First-principles data

* Sc2Rh5SnSi2 (P4/mbm): r2SCAN meta-GGA reflectivity (450 nm) 44 %, reflectivity (550 nm) 48 %, reflectivity (633 nm) 50 %, reflectivity (650 nm) 50 %